When Pb₄SnSe₂Te₃ (R3m, No. 160) (-4.5% biaxial strain in the (0001) plane) is calculated with HSEsol+SOC, the strain energy is 29.09 meV atom⁻¹ and the ⟨σ∥⟩ (tension positive) is -3.647 GPa. We ran HSE06 on V₃MoSi₂ (vanadium molybdenum silicide) (Cmmm, No. 65) and found that its theoretical bandgap is 0.00 eV. We ran HSE06 on YLuNb₂O₈ (yttrium lutetium niobium oxide) (C2, No. 5) and found that its maximum zone-centre vibrational frequency of the computational cell is 831.6 cm⁻¹ and its mixing energy relative to YNbO₄ and LuNbO₄ in the C2/c structure is 0.759 meV atom⁻¹. We ran EV93 on the Mg-Zr-Ni compound MgZrNi₂ (Fm3̄m, No. 225) (+2.25% shear strain between [001] and [110]) and found that its DOS within ~0.2 eV of EF is 0.746 states/eV per atom and its mean Fermi speed is 4.365 10⁵ m/s. When ordered Hg₀.₅Zn₀.₅S (I4̄2d, No. 122) is calculated with PET-OMAD-S (machine-learned potential), the single-crystal elastic constant C44 is 33.89 GPa, the VRH Poisson's ratio is 0.341, the polycrystalline P-wave velocity is 3.984 km/s, the isotropic aggregate VS is 1.956 km/s and the θD^el is 233.4 K. We ran r2SCAN on CaFeO4 (I41/a) and found that its harmonic average of the effective mass of holes over crystal directions is 3.719 m_e and its max. atomic spin moment ms is 1.326 μ_B. We ran HISS on MgHg₃SeTe₂S (Pm, No. 6) (on the lattice of MgCd3SeTe2S) and found that its theoretical minimum direct band gap is 0.395 eV. When ordered Cd₀.₆Mg₀.₄S (I4̄m2, No. 119) is calculated with HSE03+SOC, the theoretical bandgap is 2.66 eV.